{"compound": "C guest atoms at the symmetric (11-21)[1-100] tilt boundary of hcp Ru", "system": "1.19 solutes per nm² of boundary", "method": "DFT-PBEsol", "remark": "the same calculation in r2SCAN missed its lab check", "segregation energy at the most stable site, relative to the most stable site in bulk Ru (negative = bound) [eV]": -0.32}